DFT results

crystal & system & theory & ΔE$_{sub}$ [eV] \\
\hline
rock-salt NbC & ruthenium substitutional on niobium (Ru$_\text{Nb}$), substituted fraction x = 1/16 & DFT (r2SCAN) & 3.48 \\